Simulation summary

Q: What does r2SCAN meta-GGA give for Be4Ga2Ge3SiN10(20-3) surface (space group P21, #4)?
A: The surface formation energy is 1.60 J m-2.

Task: estimate the r2SCAN meta-GGA result for Ca3Fe4Sn13(111) surface (space group Pm-3n, #223).
Answer: surface formation energy 0.74 J m-2

Q: What does r2SCAN meta-GGA give for TiAu4(121) surface (space group I4/m, #87)?
A: The surface formation energy is 1.18 J m-2.

Q: What does r2SCAN meta-GGA give for Si3B22C4(10-1) surface (space group P1, #1)?
A: The surface formation energy is 2.43 J m-2.

Q: What does r2SCAN meta-GGA give for BaPd6TiSe2S6(02-21) surface (space group R-3, #148)?
A: The surface formation energy is 0.68 J m-2.

Task: estimate the r2SCAN meta-GGA result for the (010) surface of TiO2 (space group Pnma).
Answer: surface formation energy 0.55 J m-2
As measured, TiO2 (rutile, P42/mnm) has a mean surface energy of 2.2 J/m² (anhydrous surface).

Q: What does r2SCAN meta-GGA give for Co3Cu5(104) surface (space group P4/mmm, #123)?
A: The surface formation energy is 1.88 J m-2.

Q: What does r2SCAN meta-GGA give for Li3YMn2Zr2N6(131) surface (space group Cm, #8) (remark: may be polar)?
A: The surface formation energy is 1.07 J m-2.

Q: What does r2SCAN meta-GGA give for MgBeB4C4(100) surface (space group Cm, #8) (remark: may be polar)?
A: The surface formation energy is 1.48 J m-2.

Q: What does r2SCAN meta-GGA give for the (120) surface of Nb3Mn3ZnSi2 (space group Pnma)?
A: The surface formation energy is 2.15 J m-2.

Q: What does r2SCAN meta-GGA give for MnNi3Al4(0001) surface (space group R-3m, #166)?
A: The surface formation energy is 1.54 J m-2.

Task: estimate the r2SCAN meta-GGA result for the (102) surface of Mn2CuZn (space group P4mm).
Answer: surface formation energy 1.57 J m-2